First-principles data

Formula, Space group, System, Theory, Remark, Result
C₁₅H₁₀CdO₆, "P2/c, no. 13", "C vacancy (VC), 4g (0.24, 0.37, 0.13)", r2SCAN+rVV10 with HSE06 band edges, -, (+1/0) CTL above the VBM 0.03 eV; (+1/0) CTL below the CBM 3.28 eV
AgZn₃InS₅, "P1, no. 1", "Zn-on-Ag antisite defect (ZnAg), Wyckoff position 1a (0.5, 0.52, 0.6)", r2SCAN with HSE06 band edges, -, (+1/0) CTL above the VBM 2.37 eV; (+1/0) CTL below the CBM 0.03 eV
AgCoS₂ (01-15), "R-3m, no. 166", "half a plane of Ag termination above S, from the bulk band edges", DFT (r2SCAN), -, conduction band minimum below the vacuum level 4.72 eV
ZrO₂, "P4₂/nmc, no. 137", Ni in an interstitial position (Niᵢ), r2SCAN with HSE06 band edges, further charges may be stable, "E_ZPL (hole capture, initial charge +1) 3.47 eV; reorganisation energy λ for hole capture by a centre of charge +1 1.31 eV; mean phonon energy E_ph for capture of a hole by the +1 charge state 51 meV; Huang–Rhys factor S (lower bound, hole capture, q = +1) 26.0; classical barrier height E_b for nonradiative h⁺ capture at q = +1 0.88 eV; PL band maximum ħω_max for radiative capture of a VBM hole in charge state +1 2.15 eV"